Simulation summary

Crystal & System & Method & Remark & Ionisation energy [eV] \\
\hline
CrCl₃ & 2D form & GGA-PBE & - & 6.69 \\
ordered GaSe₀.₅S₀.₅ & 2D form & revTPSS & doubtful & 6.22 \\
MoTe₂ & 2D form & LDA & - & 5.13 \\
Bi₂Te₃ & 2D form, ε_biax = -1% in plane & SCAN & - & 5.47 \\